First-principles data

CH3CH2O adsorbed on Ir(111) precovered with 2.5 Me-amd per nm², 1.61 nm² cell, Me-amd: N,N'-dimethylacetamidinate by optB88-vdW//rev-vdW-DF2 (remark: the same calculation in rev-vdW-DF2 missed its lab check on clean surfaces; the clean surface's cell may differ in width) → change in adsorbate binding energy from the clean surface (positive = weakened, negative = strengthened) -0.06 eV